{"formula": "substitutional Nb on one Si site 1.4 Å below the Si-terminated NiSi2(111) surface", "xc": "RPBE on rescaled rev-vdW-DF2 geometries", "remark": "the same calculation in rev-vdW-DF2 missed its lab check on pure metals", "substitution energy of Nb for Si relative to bulk Nb and bulk Si [eV]": 0.87, "energy of segregation from the corresponding site 4.6 Å deep to this site (negative if favorable) [eV]": 0.27}
{"formula": "wurtzite AlN co-doped with Zn (16.7% of cation sites) and Ti (16.7% of cation sites)", "case": "(0001) film, equibiaxial strain 0%, one SQS realization, cell contents Al32Zn8Ti8N48", "xc": "r²SCAN+rVV10", "crystallographic density [g/cm³]": 3.876, "effective polar phonon frequency perpendicular to c [cm⁻¹]": 612, "effective IR-active phonon frequency for E ∥ c [cm⁻¹]": 538}
{"formula": "an adlayer of NH on Sc/Si-terminated ScSi(010) (axes c < a < b)", "case": "1.16 nm² cell", "xc": "RPBE//rev-vdW-DF2", "remark": "not checked against measurements; the surface itself rearranges", "mean energy of formation per adsorbate from NH3(g) and H2(g) at 8.6 per nm² [eV]": -0.12, "mean energy of formation per adsorbate from NH3(g) and H2(g) at 10.3 per nm² [eV]": -0.13}
{"formula": "5-layer MoS2 with AbA BcB AbA BcB AbA stacking", "case": "site letters run upward through the stack, cations lowercase and anions uppercase", "xc": "DFT (LDA)", "remark": "not checked against measurements", "calculated band gap [eV]": 0.81}